Simulation summary

Formula	Space group	Method	Result	measured
rhombohedral Cd2EuI6	R-3m, rhombohedral	r2SCAN+rVV10 shifted to the HSE06 gap	static index of refraction (electronic only) 2.06; high-frequency dielectric constant ε∞ 4.25; optical constant n at 589 nm 2.16; long-wavelength birefringence 0.057; birefringence Δn at 589 nm 0.104; photon energy at which the direct absorption coefficient reaches 1 μm⁻¹ 2.36 eV	-
cubic Zn3Ru2	P4132, cubic	r2SCAN	volume-normalised absorption cross-section of a small spherical particle in water over 400–700 nm 10 μm²/μm³; volume-normalised absorption cross-section of a small spherical particle in water over 700–1350 nm 3.4 μm²/μm³	-
DyAlGe	Cmcm	r2SCAN	imaginary part of the interband dielectric function at 0.5 eV 21; imaginary part of the interband dielectric function at 0.75 eV 21; imaginary part of the interband dielectric function at 1 eV 29; imaginary part of the interband dielectric function at 1.25 eV 25; imaginary part of the interband dielectric function at 1.5 eV 22; imaginary part of the interband dielectric function at 2 eV 23	-
AgGa5Se4S4	P-42m	r2SCAN	average QTAIM atomic volume of Ag 23.7 Å3; average QTAIM atomic volume of Ga 13.6 Å3; average QTAIM atomic volume of Se 32.1 Å3; average QTAIM atomic volume of S 27.3 Å3	-
cubic Mo4NbSc	F-43m, cubic	r2SCAN	modulus of elasticity in shear 67.6 GPa; E 182 GPa; Poisson ratio (ν) 0.35; mass density 8.24 g cm⁻³; hydrostatic bulk modulus 200 GPa; universal anisotropic index 0.14	-
triclinic CoPb2PoO6	P-1, triclinic	r2SCAN+U	density of states effective mass for electrons 1.9 m_0; conduction band effective density of states Nc at 300 K 6.8e+19 cm^-3; CB1–CB2 separation within the CBM spin channel 0.83 eV; hole effective mass 2.1 m_0; m*_DOS,h 3.7 m_0; NV (300 K) 1.8e+20 cm^-3	-
tetragonal AgTiZr2	P4/mmm, tetragonal	r2SCAN	modulus of elasticity in shear 47.2 GPa; E 124 GPa; Poisson ratio (ν) 0.31; mass density 6.99 g cm⁻³; hydrostatic bulk modulus 107 GPa; universal anisotropic index 0.81	-
orthorhombic Cr3C2	-	r2SCAN	chromium 3d density of states at the Fermi energy per eV per chromium atom 0.69; carbon 2p density of states at the Fermi energy per eV per carbon atom 0.099	-
orthorhombic Ag5Se	Cmmm, orthorhombic	r2SCAN	average Bader charge of Ag 0.12 e; average Bader charge of Se -0.58 e	-
tetragonal Sn4CuPt3Y2	P-4m2, tetragonal	r2SCAN	lightness in the CIE L*a*b* color space 74; CIELAB a* 0.00; b* coordinate in CIELAB colour space 2; C* 2	-
KCa2PuO6	R3	r2SCAN+U	Pu local moment 1.27 Bohr magnetons	-
orthorhombic CsSCN	Pnma, orthorhombic	r2SCAN+rVV10	ΔEf -0.58 eV per atom	formation enthalpy = -50 kcal/mol, or -0.542 eV/atom (298 K, thiocyanate)
Ba2Te3	I41/amd	r2SCAN+rVV10	unscreened plasma frequency 3.05 eV; rms electron group velocity at EF 4.49 ×10⁵ m/s; resistivity–mean free path product (ρλ) 34.3 ×10⁻¹⁶ Ω m²; lowest free-carrier plasma energy 0.67 eV; largest principal plasma frequency 3.71 eV; ρλ along the most favorable axis 24.3 ×10⁻¹⁶ Ω m²	-
cubic ZnPd7	Fm-3m, cubic	r2SCAN	number of 4d electrons per palladium atom in filled states 9.3; centre of gravity of the occupied Pd 4d states with respect to the Fermi energy -2.61 eV; number of 3d electrons per zinc atom in filled states 10; centre of gravity of the occupied Zn 3d states with respect to the Fermi energy -7.00 eV	-
langbeinite-type Mo3Ni2Cs2O12	-	HSE06	calculated bandgap 5.10 eV	-
monoclinic HfCoNaS3	P21/m, monoclinic	r2SCAN	ΔE_hull 30 meV per atom; cohesive energy (E_coh) 4.87 eV per atom; mass density 5.04 g cm⁻³; formation energy with SOC -1.365 eV per atom	-